crystal  space group  theory  result
LiYPdGe  F-43m  r2SCAN  r²SCAN bandgap excluding SOC 0.52 eV
Rb2TeI2Br4  I4/mmm  r2SCAN with spin–orbit coupling  r2SCAN-calculated gap including spin-orbit effects 1.50 eV
LiBa3OsO6  R-3c  HSE06  theoretical min. direct gap 2.76 eV
Hf5AlSn2  I4/mcm  r2SCAN  nearest-neighbour spacing d(Al–Al) 2.76 Å; nearest-neighbour spacing d(Hf–Hf) 2.76 Å; shortest Hf–Al bond length 2.88 Å; shortest Hf–Sn bond length 2.92 Å
CsSeO2Cl  P21/m  r2SCAN  mean net atomic charge of Cs from Bader analysis 0.91 e; mean net atomic charge of Se from Bader analysis 1.85 e; mean net atomic charge of Cl from Bader analysis -0.59 e; mean net atomic charge of O from Bader analysis -1.09 e
Na2Tl2OsO6  C2/m  r2SCAN  Na-site Vzz -0.58 ×10²¹ V/m²; ηQ(Na) 0.96; size of the Na NMR quadrupolar coupling CQ 1.45 MHz; highest pure quadrupole resonance frequency of sodium 0.829 MHz; Tl-site Vzz -12.0 ×10²¹ V/m²; ηQ(Tl) 0.18
PbCoPaO5  C2/c  r2SCAN+U  energy separation to the next valence band of the same spin 0.27 eV
NaOsF6  Fm-3m  r2SCAN  mean net atomic charge of Na from Bader analysis 0.93 e; mean net atomic charge of Os from Bader analysis 2.79 e; mean net atomic charge of F from Bader analysis -0.62 e